First-principles data

According to HISS+SOC, a 2D sheet of Cu2S5Sb2 has a work function of 6.62 eV. At the HISS level, a (110)-oriented surface of Au3Bi2Sn2 [C2/m] (12.1 Å thick) shows a work function of 4.59 eV. According to rev-vdW-DF2, a 2D sheet of 1T-chromium ditelluride (1 ML) has a work function of 5.30 eV. At the PBEsol level, a (0001)-oriented surface of Pd2Sc2Sn [R-3m] (4.9 Å thick) shows a work function of 2.97 eV. At the PBEsol level, a (110)-oriented surface of CCr3N [Cmcm] (10.5 Å thick) shows a work function of 4.23 eV. At the r2SCAN level, a (110)-oriented surface of CuTeY2 [Cmcm] (7.9 Å thick) shows a work function of 2.96 eV. According to r2SCAN, a (110)-oriented surface of CuLaNiY [F-43m] (4.9 Å thick) has a work function of 2.68 eV. According to LDA, a (11-20)-oriented surface of Au2InSb [P-6m2] (4.3 Å thick) has a work function of 4.57 eV. At the r2SCAN level, a (010)-oriented surface of Mo3Ti [Cmmm] (4.5 Å thick) shows a work function of 4.57 eV. According to HSE06, a (110)-oriented surface of MoV [Fd-3m] (17.2 Å thick) has a work function of 4.76 eV. According to optB88-vdW, a (110)-oriented surface of HfIr2Sc [P4/mmm] (6.6 Å thick) has a work function of 4.52 eV. At the r²SCAN+SOC level, the (110) surface of RuPtZnAl [F-43m] (8.5 Å film) shows a work function of 4.82 eV. According to r2SCAN, a (110)-oriented surface of SbScSe [P4/nmm] (8.0 Å thick) has a work function of 3.93 eV. According to r²SCAN+SOC, a (10-10)-oriented surface of Al4MgSr [P6/mmm] (16.1 Å thick) has a work function of 4.08 eV. At the r2SCAN level, a (110)-oriented surface of MoNb5 [P4/mmm] (4.6 Å thick) shows a work function of 4.42 eV. According to optB88-vdW, a (001)-oriented surface of tantalum diarsenide [I4/mmm] (8.5 Å thick) has a work function of 4.98 eV. According to r2SCAN, a (11-20) surface slab of F6PdRb (around 8 Å in thickness, indices relative to the ordered structure's axes, outermost F exchanged for Br) has a work function of 6.38 eV. According to PBEsol, a (11-20)-oriented surface of CuNiP2Sr2 [P-6m2] (4.0 Å thick) has a work function of 3.30 eV. At the PBEsol level, the (10-10) surface of WCoGe [P-62m] (5.2 Å film) shows a work function of 4.54 eV. According to vdW-DF-C09, a (001)-oriented surface of Ag3CaGa3 [P21/m] (8.9 Å thick) has a work function of 3.92 eV. At the r2SCAN level, a (100)-oriented surface of LaRuSn3 [I4mm] (7.1 Å thick) shows a work function of 4.09 eV. According to PBEsol+SOC, a (001)-oriented surface of rock-salt chromium mononitride (18.2 Å thick) (remark: not the ground state) has a work function of 3.66 eV. According to HSE06, a (10-10) film of TaAu5 (about 13 Å thick ({11-20} on the underlying hexagonal axes), with Hg for the outermost Au) has a work function of 4.30 eV. According to HSEsol, a (110)-oriented surface of Pd3Pt5 [P4/mmm] (9.8 Å thick) has a work function of 5.62 eV. At the vdW-DF3-opt2 level, the (10-11) surface of AlB2-type ScB2 [P6/mmm] (4.3 Å film) shows a work function of 3.88 eV. Measurements on ScB2 (P6/mmm) find a work function of 2.9 eV (Richardson constant 4.6 A/cm2K2). At the r2SCAN level, the (11-20) surface of AuCrTe2 [R-3m] (9.9 Å film) shows a work function of 5.30 eV. According to r2SCAN, a (110) surface slab of Al3Co2Pt (around 8 Å in thickness, indices relative to the ordered structure's axes, outermost Al exchanged for Si) (remark: doubtful) has a work function of 4.93 eV. According to HSE06, a (010)-oriented surface of C4HfMoTa2 [C2/m] (4.7 Å thick) has a work function of 4.01 eV. At the PBEsol level, a (110)-oriented surface of Cu2MgY [Fm-3m] (4.6 Å thick) shows a work function of 3.17 eV. At the optPBE-vdW level, a (100) surface slab of BaNiO2 (ca. 14 Å thick) shows a work function of 3.59 eV. According to MS-B86bl, a (10-11)-oriented surface of PSr2 [R-3m] (11.2 Å thick) has a work function of 2.02 eV. At the vdW-DF3-opt1 level, a (110)-oriented surface of InRuSc [I4mm] (9.5 Å thick) shows a work function of 4.32 eV.